{"formula": "LaSi₂", "sg": "P6/mmm", "xc": "DFT (PBEsol)", "net moment [μB/atom]": 0.00}
{"formula": "Na9Sr(CN2)5(N3)", "sg": "P4/mmm", "xc": "r²SCAN, of the electrons alone, at long wavelengths", "birefringence": 0.007, "refractive index": 1.672}
{"formula": "NaLiTe(101)", "sg": "P4/nmm", "xc": "r²SCAN+rVV10", "ionization energy [eV]": 4.40}
{"formula": "NaN₃", "sg": "R3̄m", "xc": "r2SCAN meta-GGA", "share of the positive part of the expansion at 300 K that modes with a negative Grüneisen parameter cancel, by r2SCAN [%]": 1}
{"formula": "Rb₂Sn₄TeCl₈", "sg": "I4/m", "xc": "HSEsol", "volume [Å³/atom]": 34.1}
{"formula": "CaNiCuP₂", "sg": "P4/nmm", "xc": "r2SCAN meta-GGA", "energy of formation [eV/atom]": -0.81}
{"formula": "BeB₄", "sg": "I4/m", "xc": "r2SCAN meta-GGA", "energy of formation [eV/atom]": 1.10, "experiment": "BeB4 (phase not stated): formation enthalpy -20.8 kcal/mol (298 K)"}
{"formula": "DyCuO₃", "sg": "Pnma", "xc": "r²SCAN+U+rVV10", "remark": "4f moments left out", "net moment [μB/atom]": 0.00}
{"formula": "AgAlSi₂AsP₃(101̄)", "sg": "P1", "xc": "r2SCAN meta-GGA", "surface energy [J/m2]": 0.82}
{"formula": "KTiAs", "sg": "P4/nmm", "xc": "r²SCAN+rVV10", "spin polarisation of the current, negative for the minority spin [%]": 60, "root-mean-square Fermi velocity [10⁵ m/s]": 1.62, "lowest plasma frequency of any direction [eV]": 0.29, "resistivity times mean free path [10⁻¹⁶ Ω m²]": 113.3, "resistivity times mean free path, along the best axis [10⁻¹⁶ Ω m²]": 80.5, "resistivity times mean free path, along the worst axis [10⁻¹⁶ Ω m²]": 615.5}
{"formula": "Sn₂GeTe₃", "sg": "P3m1", "case": "temperature: 600, bands: hse06, carriers: electrons, doping: 19", "xc": "r²SCAN's bands fitted to HSE06's (with spin-orbit coupling)", "band gap of the bands used, in HSE06 with spin-orbit coupling [eV]": 0.35}
{"formula": "Ag2Bi2WO7", "sg": "Cc", "xc": "HSE06 with spin-orbit coupling", "spin splitting at the conduction edge in HSE06 [meV]": 90, "linear coefficient of the conduction edge's spin splitting in HSE06 [eV Å]": 0.27, "share of Rashba's pattern in the conduction edge's spins in HSE06 [%]": 40, "share of the conduction edge's spins on one axis in HSE06 [%]": 67, "overall share of the conduction edge's spins on one axis in HSE06 [%]": 52, "valley splitting of the valence edge in HSE06 [meV]": 0.000}
{"formula": "SrGd₂ThAs₄", "sg": "P2/c", "xc": "r2SCAN meta-GGA", "energy of formation [eV/atom]": -1.66}
{"formula": "LiPd₂Be₁₅(101̄0)", "sg": "P3m1", "xc": "r2SCAN meta-GGA", "surface energy [J/m2]": 2.08}
{"formula": "ScZrSbTe", "sg": "Pmma", "xc": "r²SCAN+rVV10", "volume [Å³/atom]": 25.2}
{"formula": "ScGeSe3", "sg": "R-3", "case": "(0001) surface", "xc": "r²SCAN+rVV10", "surface energy [J/m2]": 0.15}